r²SCAN gives tetragonal EuIr3P in I4mm a computed E_gap of 0.00 eV.